First-principles data

Task: estimate the optB88-vdW result for a neutral Sr vacancy (VSr) in SrCo2N2 [I4/mcm] (30-atom cell, from the pure elements) (remark: doubtful: it includes the strain energy of another functional's geometry).
Answer: formation enthalpy 4.10 eV

Q: What does r2SCAN+D4 give for a neutral Al vacancy (VAl) in ordered CaGa0.5Al0.5 [Cmcm] (32-atom cell, from the pure elements)?
A: The formation enthalpy is 1.34 eV.

Task: estimate the r²SCAN result for the neutral Ga self-interstitial (Ga_i) in LaFe2Ga9 [P6/mmm] (24-atom cell, from the pure elements).
Answer: formation enthalpy 1.49 eV

Q: What does r²SCAN give for a neutral O vacancy (VO) (3-fold site) in LiCoPO4 [C2/c] (42-atom cell, from the pure elements)?
A: The formation enthalpy is 4.84 eV.

Task: estimate the r²SCAN result for a neutral Pd vacancy (VPd) in HfPdSn [P63mc] (36-atom cell, from the pure elements).
Answer: formation enthalpy 1.96 eV

Task: estimate the r²SCAN result for neutral In on the La site (InLa) (next to 2 In and 10 La) in La7In [Fm-3m] (32-atom cell, La-rich).
Answer: formation enthalpy 0.48 eV

Task: estimate the GGA-PBEsol result for a neutral C vacancy (VC) (next to 2 Nb, 1 Ti and 3 W) in TiNb2WC2 [Pm] (24-atom cell, from the pure elements).
Answer: formation enthalpy 2.65 eV

Q: What does GGA-PBEsol give for a neutral O vacancy (Vac_O) (site 3 of 3) in Hf3VO8 [C2/m] (36-atom cell, from the pure elements)?
A: The formation enthalpy is 5.05 eV.

Q: What does GGA-PBEsol give for the neutral Co self-interstitial (Co_i) in FeCoNi4S8 [I-4m2] (28-atom cell, from the pure elements)?
A: The formation enthalpy is 0.11 eV.

Task: estimate the r²SCAN result for a neutral Ni vacancy (VNi) in Co7Ni2 [P-31m] (27-atom cell, Ni-rich).
Answer: formation enthalpy 1.66 eV

Task: estimate the r2SCAN+SOC result for the neutral Si self-interstitial (Si_i) in CaLaAgSi3 [Fmmm] (24-atom cell, from the pure elements).
Answer: formation enthalpy 2.20 eV

Q: What does PET-OMat-S (machine-learned potential) give for a neutral Mg-on-In antisite in Mg3Pd4In2 [P-3m1] (36-atom cell, from the pure elements)?
A: The formation enthalpy is -0.20 eV.